r2SCAN+D3(BJ) run on triclinic LuSc5IrO12 [P1] finished: net magnetic moment μ = 0.16 Bohr magnetons per atom
DFT-LDA run on YMnPdSi2, (100)-cut slab, about 8 Å thick finished: net magnetic moment μ = 0.49 Bohr magnetons per atom
r2SCAN meta-GGA run on orthorhombic Co2NiAl3 [Cmmm] finished: net magnetic moment μ = 0.22 Bohr magnetons per atom
HISS run on Cu3Au-type MnNi3 (311), 5.3 Å film finished: net magnetic moment μ = 1.69 Bohr magnetons per atom
GAM run on PdNi, (11-20)-cut slab, about 8 Å thick, with Fe for the outermost Pd finished: net magnetic moment μ = 0.99 Bohr magnetons per atom
DFT (PBEsol) run on cubic ScHfRhCo (110) [F-43m], 11.2 Å film finished: net magnetic moment μ = 0.00 Bohr magnetons per atom
optPBE-vdW run on MoPt6Ni5, (001)-cut slab, about 11 Å thick ({110} on the underlying tetragonal axes), with Pd for the outermost Ni finished: net magnetic moment μ = 0.13 Bohr magnetons per atom
DFT (PBEsol) run on tetragonal KMnSb (100) [P4/nmm], 4.5 Å film (remark: not the ground state) finished: net magnetic moment μ = 1.30 Bohr magnetons per atom